Relaxed structures from a DFT study of SiH2CH3 adsorbed on Si-terminated CoSi2(111) precovered with 5.4 CH3 per nm²

They can include metastable forms and reference structures, such as a clean host or a free molecule. Learned potentials proposed many of the starting structures, and made any amorphous part.

A slab (C7Co36H23Si73), relaxed in rev-vdW-DF2 with the first 54 atoms held:
139
Lattice="11.3475 0 0 -5.6737 9.8272 0 0 0 27.5" pbc="T T F"
Si 0 2.184 6
Si 3.783 2.184 6
Si 7.565 2.184 6
Si -1.891 5.46 6
Si 1.891 5.46 6
Si 5.674 5.46 6
Si -3.782 8.735 6
Si 0 8.735 6
Si 3.783 8.735 6
Co 1.891 1.092 6.772
Co 5.674 1.092 6.772
Co 9.456 1.092 6.772
Co 0 4.368 6.772
Co 3.783 4.368 6.772
Co 7.565 4.368 6.772
Co -1.891 7.643 6.772
Co 1.891 7.643 6.772
Co 5.674 7.643 6.772
Si 0 0 7.544
Si 3.783 0 7.544
Si 7.565 0 7.544
Si -1.891 3.276 7.544
Si 1.891 3.276 7.544
Si 5.674 3.276 7.544
Si -3.783 6.552 7.544
Si 0 6.552 7.544
Si 3.783 6.552 7.544
Si 1.891 1.092 9.088
Si 5.674 1.092 9.088
Si 9.456 1.092 9.088
Si 0 4.368 9.088
Si 3.783 4.368 9.088
Si 7.565 4.368 9.088
Si -1.891 7.643 9.088
Si 1.891 7.643 9.088
Si 5.674 7.643 9.088
Co 0 0 9.861
Co 3.783 0 9.861
Co 7.565 0 9.861
Co -1.891 3.276 9.861
Co 1.891 3.276 9.861
Co 5.674 3.276 9.861
Co -3.783 6.552 9.861
Co 0 6.552 9.861
Co 3.783 6.552 9.861
Si 0 2.184 10.633
Si 3.783 2.184 10.633
Si 7.565 2.184 10.633
Si -1.891 5.46 10.633
Si 1.891 5.46 10.633
Si 5.674 5.46 10.633
Si -3.782 8.735 10.633
Si 0 8.735 10.633
Si 3.783 8.735 10.633
Si 1.894 3.266 12.146
Si 9.44 3.261 12.134
Si -3.749 6.556 12.127
Si 1.86 9.792 12.144
Si 5.665 9.802 12.134
Si 3.779 0.011 12.156
Si 5.639 3.25 12.157
Si 0.019 6.523 12.156
Si 3.758 6.508 12.157
Co 5.687 5.449 12.872
Co -0.05 2.146 12.995
Co 7.511 2.149 12.992
Co -1.897 5.428 13.017
Co -3.803 8.726 13.013
Co -0.028 8.708 13.049
Co 3.74 8.684 12.99
Co 3.753 2.221 13.112
Co 1.918 5.403 13.119
Si 1.872 1.08 13.54
Si 9.419 1.059 13.494
Si -0.008 4.344 13.548
Si 7.546 4.36 13.505
Si -1.913 7.621 13.546
Si 5.666 7.611 13.504
Si 5.643 1.073 13.593
Si 1.868 7.617 13.596
Si 3.9 4.427 13.733
Si 0.613 2.529 15.245
Si 8.238 2.528 15.224
Si 6.196 5.749 15.168
Si 4.434 9.126 15.223
Si -1.247 5.804 15.32
Si -3.153 9.099 15.313
Si 4.415 2.563 15.371
Si 2.547 5.809 15.374
Si 0.657 9.099 15.359
Co 2.531 1.481 15.649
Co 10.116 1.459 15.581
Co 8.181 4.73 15.628
Co -1.236 8.008 15.631
Co 6.309 7.972 15.626
Co 6.342 1.497 15.7
Co 0.677 4.71 15.661
Co 2.593 8.005 15.703
Co 4.418 4.726 16.232
Si 6.4 3.636 16.509
Si 4.479 6.982 16.536
Si 0.643 0.361 16.605
Si 4.419 0.351 16.637
Si 8.249 0.383 16.624
Si -1.245 3.631 16.608
Si 2.429 3.556 16.637
Si -3.153 6.902 16.599
Si 0.636 6.91 16.653
H 2.508 3.561 18.319
Si 3.922 4.595 18.386
C 0.6 0.308 18.504
C 4.347 0.343 18.539
C 8.176 0.338 18.523
C -1.292 3.623 18.506
C -3.276 6.842 18.496
C 0.582 6.923 18.557
H 7.318 6.086 18.773
H 5.607 9.33 18.848
H 1.75 9.433 18.846
H 9.147 0.036 18.941
H 1.605 0.122 18.907
H 3.817 1.235 18.902
H 0.239 1.264 18.907
H 7.9 1.323 18.928
H 9.309 2.904 18.872
H -0.306 3.347 18.91
H -1.559 4.617 18.889
H 0.242 5.95 18.938
H -0.095 7.706 18.924
H -3.598 7.81 18.902
H -1.862 9.279 18.898
H 5.358 0.335 18.971
H -2.318 6.566 18.959
H 1.589 7.108 18.956
H 3.15 5.662 19.105
H 5.479 2.858 19.35
C 4.942 3.74 19.723
H 5.692 4.474 20.066
H 4.326 3.458 20.589

A slab (C7Co36H23Si73), relaxed in rev-vdW-DF2 with the first 54 atoms held:
139
Lattice="11.3475 0 0 -5.6737 9.8272 0 0 0 27.5" pbc="T T F"
Si 0 2.184 6
Si 3.783 2.184 6
Si 7.565 2.184 6
Si -1.891 5.46 6
Si 1.891 5.46 6
Si 5.674 5.46 6
Si -3.782 8.735 6
Si 0 8.735 6
Si 3.783 8.735 6
Co 1.891 1.092 6.772
Co 5.674 1.092 6.772
Co 9.456 1.092 6.772
Co 0 4.368 6.772
Co 3.783 4.368 6.772
Co 7.565 4.368 6.772
Co -1.891 7.643 6.772
Co 1.891 7.643 6.772
Co 5.674 7.643 6.772
Si 0 0 7.544
Si 3.783 0 7.544
Si 7.565 0 7.544
Si -1.891 3.276 7.544
Si 1.891 3.276 7.544
Si 5.674 3.276 7.544
Si -3.783 6.552 7.544
Si 0 6.552 7.544
Si 3.783 6.552 7.544
Si 1.891 1.092 9.088
Si 5.674 1.092 9.088
Si 9.456 1.092 9.088
Si 0 4.368 9.088
Si 3.783 4.368 9.088
Si 7.565 4.368 9.088
Si -1.891 7.643 9.088
Si 1.891 7.643 9.088
Si 5.674 7.643 9.088
Co 0 0 9.861
Co 3.783 0 9.861
Co 7.565 0 9.861
Co -1.891 3.276 9.861
Co 1.891 3.276 9.861
Co 5.674 3.276 9.861
Co -3.783 6.552 9.861
Co 0 6.552 9.861
Co 3.783 6.552 9.861
Si 0 2.184 10.633
Si 3.783 2.184 10.633
Si 7.565 2.184 10.633
Si -1.891 5.46 10.633
Si 1.891 5.46 10.633
Si 5.674 5.46 10.633
Si -3.782 8.735 10.633
Si 0 8.735 10.633
Si 3.783 8.735 10.633
Si 0.015 0.019 12.133
Si 3.797 0.017 12.136
Si 7.58 0.015 12.144
Si -1.875 3.299 12.139
Si 1.905 3.292 12.141
Si 5.692 3.297 12.148
Si -3.767 6.56 12.134
Si 0.012 6.552 12.14
Si 3.797 6.56 12.137
Co 0.008 2.219 13.019
Co 3.801 2.21 13.017
Co 7.581 2.214 13.009
Co -1.885 5.484 13.04
Co 1.907 5.48 13.024
Co 5.689 5.49 13.028
Co -3.769 8.771 13.005
Co 0.011 8.758 12.996
Co 3.796 8.767 13.012
Si 1.895 1.111 13.533
Si 9.478 1.107 13.541
Si 1.898 7.647 13.534
Si -1.888 7.658 13.527
Si 5.693 7.664 13.518
Si 5.686 1.095 13.551
Si 0.011 4.382 13.567
Si 3.79 4.38 13.56
Si 7.577 4.379 13.571
Si 7.612 1.389 15.228
Si 0.021 1.364 15.304
Si 3.77 1.357 15.269
Si -1.874 4.642 15.334
Si 1.899 4.648 15.329
Si 5.69 4.662 15.279
Si -3.766 7.913 15.293
Si -0.018 7.921 15.26
Si 3.824 7.899 15.255
Co 1.905 0.244 15.592
Co 9.468 0.238 15.636
Co 0.011 3.528 15.64
Co -1.881 6.809 15.598
Co 1.902 6.834 15.631
Co 5.692 6.81 15.581
Co 5.704 0.278 15.675
Co 3.807 3.529 15.655
Co 7.573 3.538 15.685
Si 1.912 9.003 16.427
Si 5.684 2.464 16.463
Si 1.906 2.425 16.635
Si 0.007 5.726 16.636
Si 3.803 5.727 16.626
Si 7.572 5.747 16.639
Si -1.885 8.99 16.625
Si 5.699 8.981 16.615
Si 9.481 2.438 16.652
C 1.988 2.44 18.534
C 0.038 5.786 18.53
C 3.782 5.761 18.523
C 7.509 5.837 18.532
C 5.675 9.033 18.509
C -1.772 9.079 18.518
H 7.005 6.76 18.845
H -0.745 8.849 18.838
H 11.07 0.211 18.851
H 3.661 0.268 18.861
H 1.501 1.547 18.948
H 3.037 2.46 18.863
H 1.473 3.322 18.939
H 3.124 4.969 18.907
H 6.948 4.979 18.929
H 1.009 5.445 18.911
H 4.79 5.592 18.926
H 3.406 6.729 18.887
H -0.121 6.816 18.881
H 4.941 8.318 18.907
H -4.683 8.8 18.927
Si 9.25 2.337 19.002
H -0.748 5.143 18.953
H -2.83 5.82 18.967
H -2.461 8.37 19.001
H 7.018 1.204 19.074
H 8.337 0.03 19.309
H 8.827 3.668 19.529
C 7.994 1.045 19.559
H -0.783 2.054 19.665
H 7.853 1.106 20.649

A slab (C7Co36H23Si73), relaxed in rev-vdW-DF2 with the first 54 atoms held:
139
Lattice="11.3475 0 0 -5.6737 9.8272 0 0 0 27.5" pbc="T T F"
Si 0 2.184 6
Si 3.783 2.184 6
Si 7.565 2.184 6
Si -1.891 5.46 6
Si 1.891 5.46 6
Si 5.674 5.46 6
Si -3.782 8.735 6
Si 0 8.735 6
Si 3.783 8.735 6
Co 1.891 1.092 6.772
Co 5.674 1.092 6.772
Co 9.456 1.092 6.772
Co 0 4.368 6.772
Co 3.783 4.368 6.772
Co 7.565 4.368 6.772
Co -1.891 7.643 6.772
Co 1.891 7.643 6.772
Co 5.674 7.643 6.772
Si 0 0 7.544
Si 3.783 0 7.544
Si 7.565 0 7.544
Si -1.891 3.276 7.544
Si 1.891 3.276 7.544
Si 5.674 3.276 7.544
Si -3.783 6.552 7.544
Si 0 6.552 7.544
Si 3.783 6.552 7.544
Si 1.891 1.092 9.088
Si 5.674 1.092 9.088
Si 9.456 1.092 9.088
Si 0 4.368 9.088
Si 3.783 4.368 9.088
Si 7.565 4.368 9.088
Si -1.891 7.643 9.088
Si 1.891 7.643 9.088
Si 5.674 7.643 9.088
Co 0 0 9.861
Co 3.783 0 9.861
Co 7.565 0 9.861
Co -1.891 3.276 9.861
Co 1.891 3.276 9.861
Co 5.674 3.276 9.861
Co -3.783 6.552 9.861
Co 0 6.552 9.861
Co 3.783 6.552 9.861
Si 0 2.184 10.633
Si 3.783 2.184 10.633
Si 7.565 2.184 10.633
Si -1.891 5.46 10.633
Si 1.891 5.46 10.633
Si 5.674 5.46 10.633
Si -3.782 8.735 10.633
Si 0 8.735 10.633
Si 3.783 8.735 10.633
Si -1.864 3.262 12.137
Si 5.679 3.272 12.144
Si -0.013 6.559 12.133
Si -5.632 9.804 12.148
Si 1.917 9.811 12.137
Si 3.795 0.02 12.156
Si 1.945 3.257 12.156
Si 3.824 6.514 12.155
Si 7.554 6.53 12.156
Co 1.894 5.457 12.875
Co 0.059 2.162 13.001
Co 7.612 2.157 13.003
Co -1.877 5.439 13
Co -3.753 8.719 13.035
Co 0.025 8.733 12.999
Co 3.831 8.694 13.001
Co 3.819 2.231 13.125
Co 5.65 5.403 13.124
Si 5.697 1.095 13.532
Si 9.488 1.074 13.506
Si 7.573 4.346 13.533
Si 0.024 4.369 13.507
Si -1.881 7.638 13.542
Si 1.903 7.62 13.506
Si 1.926 1.084 13.593
Si 5.699 7.617 13.589
Si 3.67 4.431 13.754
Si 1.427 5.726 15.134
Si -0.658 2.525 15.232
Si 3.157 9.136 15.229
Si 6.937 2.549 15.308
Si -2.522 5.783 15.268
Si -4.404 9.093 15.348
Si -0.594 9.119 15.266
Si 3.195 2.576 15.414
Si 5.036 5.771 15.411
Co 5.051 1.461 15.639
Co 8.797 1.473 15.602
Co 6.93 4.725 15.642
Co 1.244 1.495 15.703
Co -0.581 4.743 15.656
Co -2.496 7.994 15.685
Co 1.277 7.957 15.655
Co 4.998 8 15.695
Co 3.156 4.728 16.281
Si -0.595 6.896 16.392
Si 1.206 3.621 16.522
Si 3.14 6.97 16.518
Si 6.949 0.343 16.62
Si 10.685 0.379 16.63
Si 8.847 3.641 16.622
Si 6.937 6.91 16.648
Si 3.164 0.362 16.65
Si 5.141 3.581 16.808
C 7.08 0.032 18.491
C 10.723 0.349 18.532
C 3.206 0.36 18.546
C 9.14 3.714 18.499
C 6.937 6.933 18.543
H 6.571 2.787 18.643
C 5.597 3.285 18.624
Si 2.785 4.954 18.606
H -1.161 3.439 18.699
H 2.303 9.248 18.672
H 0.536 9.282 18.838
H 4.219 0.119 18.9
H 0.412 0.391 18.894
H 10.187 1.22 18.932
H 2.927 1.355 18.924
H -2.358 4.743 18.861
H 6.148 6.27 18.925
H -3.438 6.61 18.944
H 6.728 7.947 18.91
H 4.575 9.261 18.917
H 0.313 5.379 18.991
H 1.227 6.902 19.035
H -3.158 9.441 18.961
H 7.158 0.949 19.09
H 4.862 2.637 19.121
H 8.486 3.042 19.072
H 5.678 4.223 19.19
H 2.76 3.605 19.28
H 3.938 5.662 19.272
C 1.259 5.839 19.312
H 1.318 5.772 20.41

A slab (C7Co36H23Si73), relaxed in rev-vdW-DF2 with the first 54 atoms held:
139
Lattice="11.3475 0 0 -5.6737 9.8272 0 0 0 27.5" pbc="T T F"
Si 0 2.184 6
Si 3.783 2.184 6
Si 7.565 2.184 6
Si -1.891 5.46 6
Si 1.891 5.46 6
Si 5.674 5.46 6
Si -3.782 8.735 6
Si 0 8.735 6
Si 3.783 8.735 6
Co 1.891 1.092 6.772
Co 5.674 1.092 6.772
Co 9.456 1.092 6.772
Co 0 4.368 6.772
Co 3.783 4.368 6.772
Co 7.565 4.368 6.772
Co -1.891 7.643 6.772
Co 1.891 7.643 6.772
Co 5.674 7.643 6.772
Si 0 0 7.544
Si 3.783 0 7.544
Si 7.565 0 7.544
Si -1.891 3.276 7.544
Si 1.891 3.276 7.544
Si 5.674 3.276 7.544
Si -3.783 6.552 7.544
Si 0 6.552 7.544
Si 3.783 6.552 7.544
Si 1.891 1.092 9.088
Si 5.674 1.092 9.088
Si 9.456 1.092 9.088
Si 0 4.368 9.088
Si 3.783 4.368 9.088
Si 7.565 4.368 9.088
Si -1.891 7.643 9.088
Si 1.891 7.643 9.088
Si 5.674 7.643 9.088
Co 0 0 9.861
Co 3.783 0 9.861
Co 7.565 0 9.861
Co -1.891 3.276 9.861
Co 1.891 3.276 9.861
Co 5.674 3.276 9.861
Co -3.783 6.552 9.861
Co 0 6.552 9.861
Co 3.783 6.552 9.861
Si 0 2.184 10.633
Si 3.783 2.184 10.633
Si 7.565 2.184 10.633
Si -1.891 5.46 10.633
Si 1.891 5.46 10.633
Si 5.674 5.46 10.633
Si -3.782 8.735 10.633
Si 0 8.735 10.633
Si 3.783 8.735 10.633
Si 0.016 0.022 12.138
Si 3.795 0.016 12.141
Si 7.583 0.019 12.147
Si -1.876 3.286 12.133
Si 1.904 3.277 12.139
Si 5.688 3.284 12.136
Si -3.767 6.572 12.133
Si 0.015 6.568 12.136
Si 3.799 6.568 12.145
Co 0.006 2.21 13.035
Co 3.798 2.204 13.024
Co 7.578 2.214 13.025
Co -1.879 5.496 13.004
Co 1.905 5.481 12.996
Co 5.689 5.491 13.012
Co -3.775 8.771 13.02
Co 0.018 8.759 13.019
Co 3.8 8.764 13.014
Si 0.004 4.384 13.525
Si 3.793 4.372 13.534
Si 7.585 4.387 13.518
Si -1.89 7.662 13.534
Si 5.698 7.657 13.549
Si 1.902 1.107 13.566
Si 5.679 1.103 13.559
Si 9.468 1.106 13.562
Si 1.904 7.645 13.552
Si 3.833 7.932 15.231
Si 0.011 1.37 15.327
Si 3.786 1.374 15.33
Si 7.574 1.379 15.271
Si -1.876 4.637 15.291
Si 1.88 4.642 15.26
Si 5.722 4.625 15.258
Si -3.763 7.921 15.311
Si -0.015 7.9 15.27
Co 1.896 0.26 15.641
Co 0.01 3.536 15.594
Co 7.587 3.525 15.579
Co 3.804 3.56 15.628
Co -1.883 6.796 15.595
Co 5.69 0.245 15.654
Co 9.458 0.257 15.667
Co 1.923 6.823 15.675
Co 5.691 6.79 15.652
Si 3.806 5.727 16.446
Si 1.898 9.014 16.443
Si 5.697 2.447 16.624
Si 1.896 2.457 16.635
Si 9.464 2.46 16.63
Si 0.005 5.713 16.624
Si 7.595 5.698 16.624
Si -1.882 8.979 16.635
Si 5.691 8.999 16.653
C 5.685 2.479 18.521
C 9.487 2.481 18.524
C 1.942 2.575 18.53
C 7.614 5.651 18.52
C 0.116 5.82 18.516
C -1.85 9.015 18.53
H 2.477 3.489 18.832
H 0.449 6.83 18.802
H 4.065 0.198 18.886
H 6.368 1.714 18.921
H 10.209 1.743 18.899
H 8.496 2.235 18.932
H 4.675 2.276 18.902
H 0.926 2.603 18.945
H -1.556 3.468 18.901
H 5.997 3.465 18.892
H 8.166 4.767 18.865
H 0.86 5.103 18.891
H 6.589 5.604 18.913
H -3.251 6.548 18.928
H -1.08 8.33 18.913
H -2.825 8.723 18.948
H 2.459 1.707 18.961
H -0.851 5.618 18.997
Si 5.466 8.9 19.004
H 3.353 7.564 19.096
H 3.014 9.302 19.29
H 0.219 0.366 19.63
H 6.389 7.87 19.568
C 3.711 8.495 19.563
H 3.686 8.367 20.656

A slab (C7Co36H23Si73), relaxed in rev-vdW-DF2 with the first 54 atoms held:
139
Lattice="11.3475 0 0 -5.6737 9.8272 0 0 0 27.5" pbc="T T F"
Si 0 2.184 6
Si 3.783 2.184 6
Si 7.565 2.184 6
Si -1.891 5.46 6
Si 1.891 5.46 6
Si 5.674 5.46 6
Si -3.782 8.735 6
Si 0 8.735 6
Si 3.783 8.735 6
Co 1.891 1.092 6.772
Co 5.674 1.092 6.772
Co 9.456 1.092 6.772
Co 0 4.368 6.772
Co 3.783 4.368 6.772
Co 7.565 4.368 6.772
Co -1.891 7.643 6.772
Co 1.891 7.643 6.772
Co 5.674 7.643 6.772
Si 0 0 7.544
Si 3.783 0 7.544
Si 7.565 0 7.544
Si -1.891 3.276 7.544
Si 1.891 3.276 7.544
Si 5.674 3.276 7.544
Si -3.783 6.552 7.544
Si 0 6.552 7.544
Si 3.783 6.552 7.544
Si 1.891 1.092 9.088
Si 5.674 1.092 9.088
Si 9.456 1.092 9.088
Si 0 4.368 9.088
Si 3.783 4.368 9.088
Si 7.565 4.368 9.088
Si -1.891 7.643 9.088
Si 1.891 7.643 9.088
Si 5.674 7.643 9.088
Co 0 0 9.861
Co 3.783 0 9.861
Co 7.565 0 9.861
Co -1.891 3.276 9.861
Co 1.891 3.276 9.861
Co 5.674 3.276 9.861
Co -3.783 6.552 9.861
Co 0 6.552 9.861
Co 3.783 6.552 9.861
Si 0 2.184 10.633
Si 3.783 2.184 10.633
Si 7.565 2.184 10.633
Si -1.891 5.46 10.633
Si 1.891 5.46 10.633
Si 5.674 5.46 10.633
Si -3.782 8.735 10.633
Si 0 8.735 10.633
Si 3.783 8.735 10.633
Si 1.877 3.26 12.137
Si 0.026 6.553 12.13
Si -1.904 9.803 12.134
Si 5.646 9.794 12.139
Si 7.549 0.001 12.151
Si 5.671 3.261 12.152
Si 9.429 3.251 12.156
Si 3.793 6.517 12.152
Si 7.544 6.512 12.152
Co -1.884 5.445 12.876
Co -0.05 2.148 12.997
Co 3.742 2.15 13.012
Co 1.881 5.427 13.022
Co -3.828 8.688 13
Co -0.031 8.721 13.024
Co 3.745 8.702 13.029
Co 7.536 2.206 13.075
Co 5.695 5.404 13.089
Si 1.858 1.063 13.499
Si -0.02 4.361 13.515
Si -1.907 7.607 13.51
Si 1.867 7.622 13.549
Si 5.655 1.073 13.558
Si 9.427 1.064 13.565
Si 3.77 4.349 13.563
Si 5.646 7.616 13.564
Si 7.671 4.417 13.719
Si 0.678 2.537 15.23
Si -1.382 5.743 15.186
Si -3.118 9.137 15.23
Si 4.406 2.539 15.261
Si 8.197 2.528 15.319
Si 2.506 5.817 15.333
Si 6.323 5.812 15.346
Si 0.618 9.07 15.333
Si 4.456 9.092 15.324
Co 2.558 1.471 15.584
Co -1.267 7.947 15.635
Co 2.558 8.023 15.629
Co 6.385 8.006 15.647
Co 6.309 1.453 15.685
Co 10.137 1.482 15.663
Co 0.591 4.734 15.653
Co 4.437 4.729 15.69
Co 8.176 4.687 16.176
Si -1.201 3.595 16.517
Si 4.412 0.345 16.62
Si 0.69 0.372 16.61
Si 8.223 0.353 16.632
Si 2.523 3.634 16.62
Si 6.215 3.561 16.552
Si 0.633 6.91 16.636
Si 4.435 6.932 16.634
Si -3.127 6.989 16.583
Si 8.338 5.16 18.342
H -3.154 6.876 18.291
C 4.381 0.289 18.519
C 0.65 0.352 18.51
C 8.227 0.466 18.53
C 2.474 3.652 18.518
C 0.691 6.914 18.54
C 4.468 6.95 18.538
H 7.951 1.491 18.824
H 1.653 0.147 18.912
H 5.395 0.127 18.908
H 9.225 0.247 18.933
H 4.005 1.238 18.927
H 0.3 1.318 18.901
H 1.668 3.005 18.891
H 3.433 3.301 18.928
H 2.29 4.672 18.884
H 0.297 5.967 18.933
H 3.972 6.059 18.949
H 1.724 7.043 18.892
H 5.511 6.959 18.89
H 0.077 7.732 18.942
H 3.962 7.843 18.931
H -1.936 9.296 18.873
H 5.647 9.392 18.869
H -1.686 5.267 19.04
H 1.833 9.592 18.976
H 6.062 4.703 19.342
C 7.1 4.719 19.698
H 7.356 3.702 20.043
H 7.184 5.399 20.558

A slab (C6Co36H18Si72), relaxed in rev-vdW-DF2 with the first 54 atoms held:
132
Lattice="11.3475 0 0 -5.6737 9.8272 0 0 0 27.5" pbc="T T F"
Si 0 2.184 6
Si 3.783 2.184 6
Si 7.565 2.184 6
Si -1.891 5.46 6
Si 1.891 5.46 6
Si 5.674 5.46 6
Si -3.782 8.735 6
Si 0 8.735 6
Si 3.783 8.735 6
Co 1.891 1.092 6.772
Co 5.674 1.092 6.772
Co 9.456 1.092 6.772
Co 0 4.368 6.772
Co 3.783 4.368 6.772
Co 7.565 4.368 6.772
Co -1.891 7.643 6.772
Co 1.891 7.643 6.772
Co 5.674 7.643 6.772
Si 0 0 7.544
Si 3.783 0 7.544
Si 7.565 0 7.544
Si -1.891 3.276 7.544
Si 1.891 3.276 7.544
Si 5.674 3.276 7.544
Si -3.783 6.552 7.544
Si 0 6.552 7.544
Si 3.783 6.552 7.544
Si 1.891 1.092 9.088
Si 5.674 1.092 9.088
Si 9.456 1.092 9.088
Si 0 4.368 9.088
Si 3.783 4.368 9.088
Si 7.565 4.368 9.088
Si -1.891 7.643 9.088
Si 1.891 7.643 9.088
Si 5.674 7.643 9.088
Co 0 0 9.861
Co 3.783 0 9.861
Co 7.565 0 9.861
Co -1.891 3.276 9.861
Co 1.891 3.276 9.861
Co 5.674 3.276 9.861
Co -3.783 6.552 9.861
Co 0 6.552 9.861
Co 3.783 6.552 9.861
Si 0 2.184 10.633
Si 3.783 2.184 10.633
Si 7.565 2.184 10.633
Si -1.891 5.46 10.633
Si 1.891 5.46 10.633
Si 5.674 5.46 10.633
Si -3.782 8.735 10.633
Si 0 8.735 10.633
Si 3.783 8.735 10.633
Si 9.447 3.256 12.135
Si 0.002 6.523 12.148
Si -3.759 6.551 12.131
Si -1.902 9.818 12.149
Si 1.864 9.793 12.139
Si 5.667 9.806 12.135
Si 5.647 3.246 12.157
Si 1.887 3.257 12.154
Si 3.76 6.514 12.157
Co 5.674 5.441 12.897
Co -0.037 2.149 13.018
Co 7.521 2.144 12.99
Co -1.906 5.427 13.02
Co -3.808 8.718 13.021
Co -0.032 8.702 13.04
Co 3.742 8.693 12.988
Co 3.752 2.184 13.055
Co 1.89 5.414 13.057
Si 9.427 1.062 13.502
Si 7.549 4.35 13.508
Si 5.661 7.616 13.507
Si 1.874 1.071 13.559
Si 5.652 1.065 13.568
Si -0.015 4.345 13.556
Si -1.913 7.62 13.556
Si 1.868 7.622 13.571
Si 3.845 4.391 13.666
Si 8.242 2.535 15.242
Si 6.252 5.776 15.189
Si 4.438 9.117 15.245
Si 0.639 2.537 15.279
Si 4.431 2.526 15.3
Si -1.258 5.817 15.328
Si 2.526 5.826 15.303
Si -3.144 9.084 15.33
Si 0.659 9.101 15.338
Co 10.129 1.461 15.582
Co 8.19 4.729 15.627
Co -1.224 8.014 15.642
Co 6.315 7.976 15.622
Co 2.545 1.462 15.679
Co 6.357 1.484 15.67
Co 0.659 4.725 15.675
Co 2.583 8.014 15.678
Co 4.405 4.71 15.961
Si 2.486 3.606 16.546
Si 6.35 3.631 16.515
Si 4.444 6.934 16.519
Si 0.639 0.355 16.621
Si 4.445 0.359 16.644
Si 8.252 0.381 16.622
Si -1.249 3.629 16.619
Si -3.145 6.907 16.617
Si 0.651 6.919 16.645
C 0.606 0.309 18.519
C 8.216 0.343 18.52
C 4.456 0.432 18.54
C -1.308 3.606 18.516
C 0.695 6.825 18.54
C -3.253 6.868 18.512
H 7.336 6.13 18.817
H 1.623 0.179 18.914
H 5.456 0.19 18.925
H 9.23 0.194 18.917
H 0.206 1.252 18.917
H 7.804 1.28 18.924
H 4.193 1.45 18.869
H 9.333 2.84 18.867
H -0.31 3.386 18.925
H -1.641 4.576 18.906
H -0.009 6.061 18.898
H 1.707 6.538 18.864
H -3.552 7.85 18.901
H 1.92 9.335 18.868
H 5.657 9.302 18.875
H -2.289 6.596 18.964
H 0.426 7.785 19.002
H -1.935 9.546 18.97
